Calculated properties

crystal, symmetry, theory, result, experiment
tetragonal ScTi2Al5, "I4/mmm, tetragonal", r²SCAN, theoretical density 3.44 g cm⁻³; decomposition energy (negative if stable) 22 meV atom⁻¹; atomization energy per atom 4.38 eV atom⁻¹; density of states at the Fermi energy 0.54 per eV per atom, -
wurtzite AlN, P63mc, r2SCAN+rVV10, theoretical density 3.28 g cm⁻³; decomposition energy (negative if stable) -1654 meV atom⁻¹; atomization energy per atom 5.95 eV atom⁻¹, "density = 3.26 g/cm³ (point group 6mm), cohesive energy = 266.96 kcal/mol (enthalpy of atomisation at 298.15 K)"
tetragonal CdZnSi2P4, "I-4, tetragonal", r²SCAN, theoretical density 3.70 g cm⁻³; decomposition energy (negative if stable) 14 meV atom⁻¹; atomization energy per atom 3.51 eV atom⁻¹, -
monoclinic Mo3Al2GeSi3, "C2, monoclinic", r2SCAN+rVV10, theoretical density 6.53 g cm⁻³; decomposition energy (negative if stable) 22 meV atom⁻¹; atomization energy per atom 5.27 eV atom⁻¹; density of states at the Fermi energy 0.52 per eV per atom, -
shandite Rh3Sn2S2, -, r2SCAN+rVV10, theoretical density 8.26 g cm⁻³; atomization energy per atom 4.94 eV atom⁻¹; density of states at the Fermi energy 0.538 per eV per atom, "density = 8.243 g/cm³ (trigonal, X-ray density)"
orthorhombic Pb3CrO6, "Cmc21, orthorhombic", PBEsol, theoretical density 7.53 g cm⁻³; decomposition energy (negative if stable) 9 meV atom⁻¹, -
PdAg5, Cmmm, r²SCAN, theoretical density 10.59 g cm⁻³; decomposition energy (negative if stable) -1 meV atom⁻¹; density of states at the Fermi energy 0.24 per eV per atom, -
Nb3Re2C, P4132, r²SCAN, theoretical density 12.30 g cm⁻³; decomposition energy (negative if stable) 212 meV atom⁻¹; atomization energy per atom 7.26 eV atom⁻¹; density of states at the Fermi energy 1.06 per eV per atom, -
Mn5VO8, P-1, r2SCAN+U, theoretical density 4.64 g cm⁻³; decomposition energy (negative if stable) -5 meV atom⁻¹, -
Li2VF5, C2/c, r2SCAN+U, theoretical density 3.18 g cm⁻³; decomposition energy (negative if stable) 2 meV atom⁻¹, -
orthorhombic HfMoSi, "Pnma, orthorhombic", r²SCAN, theoretical density 10.18 g cm⁻³; decomposition energy (negative if stable) -63 meV atom⁻¹; atomization energy per atom 6.29 eV atom⁻¹; density of states at the Fermi energy 0.38 per eV per atom, -
monoclinic Ca2P2Se6, "P21/c, monoclinic", r²SCAN, theoretical density 4.04 g cm⁻³; decomposition energy (negative if stable) -81 meV atom⁻¹; atomization energy per atom 3.67 eV atom⁻¹, -